DFT (r2SCAN) predicts that WPt9Ga2 (P4/mmm, #123) has a unscreened plasma energy of free electrons of 2.63 eV, a least unscreened plasma energy over polarisations of 1.84 eV, a sunlight absorbed by an opaque piece of 40 %, a daylight through a 10 nm film of 10 %, a width of hyperbolic range of 0.00 eV and a mean interband ε2 from 800 to 2500 nm of 37.
DFT (r2SCAN) predicts that La8Y2Mg (C2/m) has a unscreened plasma energy of free electrons of 2.30 eV, a least unscreened plasma energy over polarisations of 2.10 eV, a lowest plasmon of 10.11 eV, a plasmonic quality −ε1/ε2 at 633 nm of 0.55, a sunlight absorbed by an opaque piece of 31 % and a daylight through a 10 nm film of 22 %.
DFT (r2SCAN) predicts that purple plague (AuAl2) (Fm-3m, #225) has a unscreened plasma energy of free electrons of 7.72 eV, a lowest plasmon of 2.23 eV, a width of clear window above plasmon of 0.00 eV, a plasmonic quality −ε1/ε2 at 633 nm of 2.7, a sunlight absorbed by an opaque piece of 29 % and a daylight through a 10 nm film of 73 %.
DFT (r2SCAN) gives Ca2Ni6BP (R-3m) a unscreened plasma energy of free electrons of 2.51 eV, a lowest plasmon of 14.63 eV, a plasmonic quality −ε1/ε2 at 633 nm of 0.34, a sunlight absorbed by an opaque piece of 39 %, a daylight through a 10 nm film of 33 % and a width of hyperbolic range of 0.00 eV.
DFT (r2SCAN) predicts that Ca2La2Rh (P4/mmm, #123) has a unscreened plasma energy of free electrons of 2.83 eV, a least unscreened plasma energy over polarisations of 2.70 eV, a lowest plasmon of 9.87 eV, a plasmonic quality −ε1/ε2 at 633 nm of 0.42, a sunlight absorbed by an opaque piece of 42 % and a daylight through a 10 nm film of 38 %.
DFT (r2SCAN) predicts that Y3InO (I4/mmm) has a unscreened plasma energy of free electrons of 2.23 eV, a least unscreened plasma energy over polarisations of 1.79 eV, a lowest plasmon of 8.63 eV, a plasmonic quality −ε1/ε2 at 633 nm of 0.28, a sunlight absorbed by an opaque piece of 48 % and a daylight through a 10 nm film of 38 %.
DFT (r2SCAN) predicts that PtCu2Sn8 (C2/m, #12) has a unscreened plasma energy of free electrons of 4.16 eV, a least unscreened plasma energy over polarisations of 3.81 eV, a lowest plasmon of 13.56 eV, a plasmonic quality −ε1/ε2 at 633 nm of 0.48, a sunlight absorbed by an opaque piece of 30 % and a daylight through a 10 nm film of 16 %.
DFT (r2SCAN) gives La2IrPtIn4 (Amm2, #38) a unscreened plasma energy of free electrons of 3.39 eV, a least unscreened plasma energy over polarisations of 3.32 eV, a lowest plasmon of 12.55 eV, a sunlight absorbed by an opaque piece of 45 %, a daylight through a 10 nm film of 23 % and a width of hyperbolic range of 0.00 eV.
DFT (r2SCAN) gives Nb6Mo5Si (Immm, #71) a unscreened plasma energy of free electrons of 4.26 eV, a least unscreened plasma energy over polarisations of 3.97 eV, a lowest plasmon of 15.27 eV, a plasmonic quality −ε1/ε2 at 633 nm of 0.02, a sunlight absorbed by an opaque piece of 36 % and a daylight through a 10 nm film of 14 %.
DFT (r2SCAN) gives BaPtIn2Sn (I4mm, #107) a unscreened plasma energy of free electrons of 4.90 eV, a least unscreened plasma energy over polarisations of 4.69 eV, a lowest plasmon of 11.17 eV, a plasmonic quality −ε1/ε2 at 633 nm of 0.17, a sunlight absorbed by an opaque piece of 42 % and a daylight through a 10 nm film of 27 %.
DFT (r2SCAN) gives La2Ni4ZnSi3 (P-4m2, #115) a unscreened plasma energy of free electrons of 3.92 eV, a least unscreened plasma energy over polarisations of 2.89 eV, a lowest plasmon of 14.74 eV, a plasmonic quality −ε1/ε2 at 633 nm of 0.12, a sunlight absorbed by an opaque piece of 42 % and a daylight through a 10 nm film of 31 %.
DFT (r2SCAN) gives Ag2BiSnSe4 (R3m, #160) a unscreened plasma energy of free electrons of 2.72 eV, a least unscreened plasma energy over polarisations of 2.45 eV, a lowest plasmon of 15.52 eV, a sunlight absorbed by an opaque piece of 52 %, a daylight through a 10 nm film of 17 % and a width of hyperbolic range of 0.00 eV.
DFT (r2SCAN) predicts that ZrPt2Au (I-4m2, #119) has a unscreened plasma energy of free electrons of 4.50 eV, a least unscreened plasma energy over polarisations of 4.27 eV, a lowest plasmon of 12.68 eV, an interband onset of 0.54 eV, a sunlight absorbed by an opaque piece of 51 % and a daylight through a 10 nm film of 17 %.
DFT (r2SCAN) gives ordered TiGa0.2Al0.8 (P4/mmm, #123) a unscreened plasma energy of free electrons of 4.86 eV, a least unscreened plasma energy over polarisations of 4.20 eV, a lowest plasmon of 16.95 eV, a sunlight absorbed by an opaque piece of 44 %, a daylight through a 10 nm film of 27 % and a width of hyperbolic range of 0.00 eV.
DFT (r2SCAN) predicts that La4Ni3Si (Pmm2) has a unscreened plasma energy of free electrons of 2.50 eV, a least unscreened plasma energy over polarisations of 2.14 eV, a lowest plasmon of 11.88 eV, a sunlight absorbed by an opaque piece of 43 %, a daylight through a 10 nm film of 22 % and a width of hyperbolic range of 0.00 eV.
r2SCAN+rVV10 gives Ge3AsTe4 (Imm2) a unscreened plasma energy of free electrons of 4.73 eV, a least unscreened plasma energy over polarisations of 4.53 eV, a lowest plasmon of 5.80 eV, a plasmonic quality −ε1/ε2 at 633 nm of 0.70, a sunlight absorbed by an opaque piece of 23 % and a daylight through a 10 nm film of 11 %.
DFT (r2SCAN) predicts that Sc4PdCu2In (R-3m, #166) has a unscreened plasma energy of free electrons of 4.42 eV, a least unscreened plasma energy over polarisations of 4.09 eV, a lowest plasmon of 12.72 eV, a plasmonic quality −ε1/ε2 at 633 nm of 0.01, a sunlight absorbed by an opaque piece of 45 % and a daylight through a 10 nm film of 40 %.
DFT (r2SCAN) gives MnNi3Ge2 (P63/mmc, #194) a unscreened plasma energy of free electrons of 4.51 eV, a least unscreened plasma energy over polarisations of 2.83 eV, a lowest plasmon of 19.01 eV, a plasmonic quality −ε1/ε2 at 633 nm of 0.29, a sunlight absorbed by an opaque piece of 41 % and a daylight through a 10 nm film of 29 %.
DFT (r2SCAN) gives ordered ZrAs0.2P0.8 (Immm, #71) a unscreened plasma energy of free electrons of 5.90 eV, a least unscreened plasma energy over polarisations of 5.30 eV, a lowest plasmon of 18.77 eV, a plasmonic quality −ε1/ε2 at 633 nm of 0.04, a sunlight absorbed by an opaque piece of 41 % and a daylight through a 10 nm film of 43 %.
DFT (r2SCAN) gives Cu6AgZn12 (R-3, #148) a unscreened plasma energy of free electrons of 8.67 eV, a least unscreened plasma energy over polarisations of 8.50 eV, a lowest plasmon of 12.27 eV, a plasmonic quality −ε1/ε2 at 633 nm of 0.78, a sunlight absorbed by an opaque piece of 21 % and a daylight through a 10 nm film of 21 %.
DFT (r2SCAN) predicts that Y4AlSi3 (Pmm2) has a unscreened plasma energy of free electrons of 3.39 eV, a least unscreened plasma energy over polarisations of 1.73 eV, a lowest plasmon of 14.59 eV, a sunlight absorbed by an opaque piece of 53 %, a daylight through a 10 nm film of 32 % and a width of hyperbolic range of 0.00 eV.
DFT (r2SCAN) predicts that Ca3Zn2 (Immm, #71) has a unscreened plasma energy of free electrons of 4.25 eV, a least unscreened plasma energy over polarisations of 2.30 eV, a lowest plasmon of 10.46 eV, a plasmonic quality −ε1/ε2 at 633 nm of 1.4, a sunlight absorbed by an opaque piece of 28 % and a daylight through a 10 nm film of 46 %.
DFT (r2SCAN) gives Zr2Pd3Si4 (Cmce, #64) a unscreened plasma energy of free electrons of 3.05 eV, a least unscreened plasma energy over polarisations of 2.37 eV, a lowest plasmon of 18.41 eV, a sunlight absorbed by an opaque piece of 47 %, a daylight through a 10 nm film of 24 % and a width of hyperbolic range of 0.00 eV.
DFT (r2SCAN) predicts that Pd3Bi (P63/mmc, #194) has a unscreened plasma energy of free electrons of 4.42 eV, a least unscreened plasma energy over polarisations of 3.72 eV, a lowest plasmon of 19.49 eV, a plasmonic quality −ε1/ε2 at 633 nm of 0.31, a sunlight absorbed by an opaque piece of 37 % and a daylight through a 10 nm film of 22 %.